Simulation summary

[r2SCAN] CaTl3 (space group Pm-3m), (311) surface, 4.3 Å film: density of states within about 0.2 eV of the Fermi energy = 0.773 states/eV per atom
[PBEsol] MoPd3 (space group I4/mmm): density of states within about 0.2 eV of the Fermi energy = 0.766 states/eV per atom, mean carrier speed at the Fermi energy = 3.748 10⁵ m/s
[r2SCAN] Nb2YB6, (10-10) slab, about 14 Å thick ({11-20} on the underlying hexagonal axes), with V for the outermost Nb (remark: doubtful: this method may have relaxed the cell to another structure than the given one): density of states within about 0.2 eV of the Fermi energy = 0.202 states/eV per atom
[PBEsol] NiYSiN (space group P4/nmm, tetragonal): density of states within about 0.2 eV of the Fermi energy = 0.356 states/eV per atom, G_H = 81.29 GPa, aggregate Young's modulus Y (VRH) = 209.3 GPa, C11 = 214.6 GPa, C12 = 126.9 GPa, C13 = 120.6 GPa
[HSE06] Ir6Hf5Mg (space group Immm, orthorhombic), (001) slab, 6.5 Å film (remark: doubtful): density of states within about 0.2 eV of the Fermi energy = 0.516 states/eV per atom
[r²SCAN+SOC] Zn4LaMg2 (space group I4/mmm, tetragonal), (100) slab, 6.9 Å film (remark: doubtful): density of states within about 0.2 eV of the Fermi energy = 0.764 states/eV per atom
[HSE06] Pd2WNbSi2 (space group P21/m, monoclinic), (010) slab, 3.7 Å film: density of states within about 0.2 eV of the Fermi energy = 0.393 states/eV per atom
[LDA] hcp Co, (0001) slab, 17.9 Å film: density of states within about 0.2 eV of the Fermi energy = 0.895 states/eV per atom, electron spin polarization in an energy window around E_F = -54.45 %, maximum local spin moment = 1.686 μB, MCA energy (positive for easy-axis anisotropy) = 0.025 meV per atom, magnetocrystalline anisotropy constant times film thickness, K·t (positive for an easy axis) = 0.697 mJ/m², orbital moment m_orb of the most strongly magnetic element = 0.066 μB
[HSE06] Ir2MgO6 (space group P42/mnm, tetragonal), (001) slab, 4.6 Å film: density of states within about 0.2 eV of the Fermi energy = 0.650 states/eV per atom
[r2SCAN] W2NbTa (space group P4/mmm, tetragonal), (110) slab, 4.5 Å film (remark: doubtful): density of states within about 0.2 eV of the Fermi energy = 1.353 states/eV per atom
[r²SCAN+SOC] AlZn4Pd5 (space group P4/mmm, tetragonal), (110) slab, 6.6 Å film: density of states within about 0.2 eV of the Fermi energy = 0.374 states/eV per atom
[vdW-DF-cx] CoNbSi (space group P4/nmm, tetragonal): density of states within about 0.2 eV of the Fermi energy = 0.481 states/eV per atom
[r2SCAN] Sn2Nb (space group I4/mcm, tetragonal), (101) slab, 8.6 Å film: density of states within about 0.2 eV of the Fermi energy = 0.516 states/eV per atom
[HSEsol+SOC] Bi2NiAu (space group P-3m1, trigonal), (10-10) slab, 11.3 Å film: density of states within about 0.2 eV of the Fermi energy = 0.327 states/eV per atom
[PBEsol] L12 ZrPt3 (space group Pm-3m): density of states within about 0.2 eV of the Fermi energy = 0.163 states/eV per atom, mean carrier speed at the Fermi energy = 3.787 10⁵ m/s
[MS0] MoSi2-type Au2Al (space group I4/mmm), (101) surface, 12.4 Å film: density of states within about 0.2 eV of the Fermi energy = 0.241 states/eV per atom